Ga vacancy with added 2 H near the interface of Al₂O₃ on GaN(0001), 3.4 Å into the GaN from interface 1, the Ga face, (0001), of GaN against Al2O3 / HISS (remark: one site in one model; a metastable level in HSE06; includes a wider rearrangement of the stack; the same calculation in HSE06 missed its lab check) / transition level above valence band of GaN (+4/+3): 0.63 eV / transition level above valence band of GaN (+2/+1): 2.20 eV / transition level above valence band of GaN (+1/0): 1.28 eV
V_Ga near the SiO₂/(11̄00)-oriented GaN interface, 6.3 Å into the GaN from interface 1, at a site bonded to 4 N / DFT (r2SCAN) (remark: one site in one model; one charge is only metastable; the defect moves or rebonds away from this site; the same calculation in HSE06 missed its lab check) / transition level above valence band of GaN (+4/+3): -0.53 eV